{"compound": "In2AlGaTe4", "space_group": "No. 156", "method": "PBE+D3(BJ)", "effective mass of electrons [m₀]": 0.48}
{"compound": "BiSbSeTe2", "space_group": "No. 160", "system": "nanosheet, 2 layers", "method": "PBE+D3(BJ)", "cleavage energy [J/m²]": 0.5}